Simulation summary

| Crystal | Symmetry | System | expt. | Functional | Remark | Result |
|---|---|---|---|---|---|---|
| Ta4Nb4MnFe | Cmmm | +2.4% uniaxial strain along [010] | - | MACE-MPA-0 (machine-learned potential) | - | lowest zone-centre optic mode frequency (negative when imaginary) 68.96 cm^-1 |
| Li₂H₄O₂BrI | #25 | under uniaxial strain of +1% in the [001] direction | - | r2SCAN | - | lowest zone-centre optic mode frequency (negative when imaginary) 37.38 cm^-1; one-third of the trace of the high-frequency dielectric tensor 2.976; zero-frequency electronic refractive index (directional average) 1.725 |
| Ba4Zn | I4/m | - | - | r2SCAN | - | lowest zone-centre optic mode frequency (negative when imaginary) 39.71 cm^-1 |
| SrYCuS₃ | #63 | - | - | r2SCAN | - | ΔHf -1.97 eV/atom |
| KCu₃SSe | #156 | - | - | PBEsol | - | Debye temperature from elastic wave velocities 197.6 K |
| CoI3 | R-3 | - | - | DD-r2SCANH | - | theoretical Eg 1.69 eV |
| CsHO | Cmc21 | -1.5% biaxial strain in the (001) plane | - | HSE06 | - | lowest zone-centre optic mode frequency (negative when imaginary) 47.42 cm^-1 |
| Ni₂Ga₂Sn | #164 | -4.5% (0001) biaxial strain | - | LDA | - | V/N 13.9 A^3/atom |
| Cu₃VS₃Se | #160 | under uniaxial strain of -0.75% in the [112̄0] direction | - | r2SCAN+SOC | - | theoretical Eg 1.10 eV |
| La₂PtCuP₂ | #187 | - | - | optB86b-vdW | - | V/N 20.6 A^3/atom |
| BeCdZn₂Se₄ | #160 | same cell size and shape as BeCdZn₂S₄ | - | PBEsol | without LO-TO splitting | ω_max(Γ) 598 cm^-1 |
| TiNiAl₂ | #63 | - | - | LDA | - | mean density of states in a window of roughly ±0.2 eV centred on EF 0.550 states/eV per atom |
| GeSi₄ | #119 | pressurized to 0.5 GPa | - | MS1 | - | V/N 20.5 A^3/atom |
| Al6P5As | P3m1 | - | - | PET-OMAD-S+D3(BJ) (machine-learned potential) | - | Voigt–Reuss–Hill shear modulus 41.33 GPa; aggregate Young's modulus Y (VRH) 106.7 GPa; C11 148.5 GPa; C12 57.65 GPa; C13 47.92 GPa; C33 158.5 GPa |
| Ga₄InAs₅ | #119 | - | - | PET-OMAD-S (machine-learned potential) | - | Voigt–Reuss–Hill shear modulus 33.08 GPa; aggregate Young's modulus Y (VRH) 84.00 GPa; C11 110.9 GPa; C12 24.31 GPa; C13 46.39 GPa; C33 90.95 GPa |
| CaAg2TiS4 | I-4 | - | - | r2SCAN | - | effective mass of electrons 1.06 m0 |
| Si₂Sb₂Te₃Se₃ | #1 | - | - | r2SCAN+D3(BJ) | - | volumetric mass density 5.182 g/cm³; nearest-neighbor distance averaged over all atoms 2.480 angstrom; lattice constant a 6.925 angstrom; b 6.952 angstrom; length of lattice vector c 8.052 angstrom; average distance from Te to the nearest atom 2.526 angstrom |
| TaNiAl₂ | #123 | - | - | r2SCAN | - | lattice constant a 2.847 angstrom; length of lattice vector c 6.946 angstrom; volumetric mass density 8.661 g/cm³; nearest-neighbor distance averaged over all atoms 2.565 angstrom |
| LiScAuGa | F-43m | - | - | r2SCAN | - | ΔHf -0.71 eV/atom |
| ilmenite-type zinc metatitanate | - | +2.4% (0001) biaxial strain | - | PBEsol | - | V/N 10.5 A^3/atom |
| wurtzite beryllium sulfide | - | pressurized to 3 GPa | BeS (F-43m) at ambient pressure: band gap = 5.5 eV | PBEsol | - | theoretical Eg 3.32 eV |
| ScPdSn | #216 | same cell size and shape as ScNiSn | - | PBEsol | - | electron-phonon coupling parameter 0.393; electronic mean free path ℓ at room temperature 4.912 nm |
| CsRb2InBr3Cl | Pm | - | - | r2SCAN+rVV10 | doubtful | harmonic average of the effective mass of holes over crystal directions 2.192 m0 |
| Ag₂TeI₄ | #87 | - | - | LDA | - | effective mass of electrons 0.54 m0 |
| MgAl₂SnO₆ | #146 | +0.5% (0001) biaxial strain | - | rigid-ion Morse (force field) | - | V/N 9.8 A^3/atom |
| Cs₂K₂Mg₄Sb₃As | #107 | - | - | ωB97X | - | theoretical Eg 5.13 eV |
| ZrPdGa | #187 | - | - | PBEsol | doubtful: two programs disagree under PBEsol | basal-plane ρe-ph at room temperature 68.40 μΩ-cm |
| InAlB₂Sb₄ | #25 | - | - | BLYP | - | theoretical Eg 0.00 eV |
| ZrTaNb₂ | #225 | - | - | PET-OMAD-S (machine-learned potential) | - | speed of sound (longitudinal, polycrystalline) 3.813 km s⁻¹; transverse elastic wave velocity in the polycrystal 1.123 km s⁻¹; Debye temperature from elastic wave velocities 144.4 K |
| Sc2TiAlO | P4/mmm | - | - | OFR2 | - | V/N 15.5 A^3/atom |
| Mg₂Hg₅Se₂Te₅ | #160 | - | - | PBEsol | - | ΔHf -0.39 eV/atom |
| NaMg2Cd2P3 | R-3m | - | - | LDA | - | ΔHf -0.42 eV/atom |